Simulation summary

r²SCAN ΔSCF on r²SCAN+rVV10 geometries gives a surface O atom (bonded to 3 Hf, and to Ga of the adsorbate; 0.3 Å below the adsorbate-free surface's top heavy atom) beside the adsorbed product of the step GaEt3 → GaEt2* + Et* on clean monoclinic HfO2(-111) surface (coverage 0.76 per nm²) (remark: its lab check passed, but had no case like this; the product may have lower forms) a core-level O 1s binding energy (from the vacuum level of the adsorbate-free surface, calibrated to one measured line) of 535.49 eV, a core-level O 1s binding-energy shift (relative to the substrate's own line) of 0.00 eV, an initial-state part of the O 1s shift (relative to the substrate's own line) of 0.01 eV and a final-state (screening) part of the O 1s shift (relative to the substrate's own line) of -0.01 eV.